Calculated properties

Q: What does DFT (r2SCAN) give for Ti3FePdNi3 in P4mm?
A: The density of states within about 0.2 eV of the Fermi level is 0.954 states/eV per atom, the spin polarisation near the Fermi level is 5.41 % and the largest spin moment on one atom is 3.237 μB.

Q: What does r2SCAN+rVV10 give for AgCo3Al4 in P4/mmm?
A: The volume is 12.4 Å³ per atom.

Q: What does hybrid DFT (HSE06) give for AgIn2F7 in R-3m (-2.25% uniaxial strain along [0001]) (remark: doubtful: two programs disagree under PBEsol)?
A: The theoretical band gap is 2.71 eV.

Experimentally, unstrained TlCl (cubic, Pm-3m) has a static permittivity of 32.7.
Task: estimate the GAM result for rock salt TlCl (-1% biaxial strain in the (110) plane).
Answer: static permittivity 18.8

Q: What does DFT (LDA) give for Ru2Ir3Co in Amm2 (+1% uniaxial strain along [100])?
A: The density of states within about 0.2 eV of the Fermi level is 1.109 states/eV per atom, the spin polarisation near the Fermi level is 0.89 % and the largest spin moment on one atom is 0.592 μB.

In experiments on BaTiO3 (Pm-3m) at ambient pressure, the band gap is 3.41 eV (thermal gap from high-temperature equilibrium conductivity (above 600 C), conductivity minimum vs PO2).
Task: estimate the optB88-vdW result for cubic BaTiO3 (at 8 GPa).
Answer: theoretical band gap 1.80 eV

Task: estimate the DFT-PBEsol result for Zn2STe in R3m.
Answer: lattice constant a 4.047 Å, lattice constant c 19.86 Å, density 5.137 g/cm³ and mean distance to the nearest neighbour 2.400 Å

Q: What does MGGAC give for B2ClBr5 in Pm (at 4 GPa)?
A: The theoretical band gap is 4.21 eV.